| formula | case | functional | remark | reactant adsorption energy (negative if bound) [eV] | overall reaction energy ΔE (isolated reactants → isolated products) [eV] | reaction energy from isolated reactants to adsorbed products (before desorption) [eV] | desorption energy E_des of the gaseous product [eV] |
|---|---|---|---|---|---|---|---|
| α-cristobalite SiO2(101) surface with 4.9 single silanol groups/nm² | reaction Y-O-H* + SiCl4 → Y-O-SiCl3* + HCl (next cycle's ligand exchange; following O-H* + YCp3 → O-Y(C5H5)2* + CpH and then O-Y(C5H5)2* + H2O → O-Y(C5H5)(OH)* + CpH and then O-Y(C5H5)(OH)* + H2O → O-Y(OH)2* + CpH; the grafted Y is bonded to three O and one OH of the surface), 1.63 nm² cell | RPBE//r2SCAN+rVV10 | not checked against measurements; a surface group had already gained or lost an atom, unlike in the equation; the starting fragment isn't quite the equation's | 0.05 | -0.50 | -0.71 | 0.21 |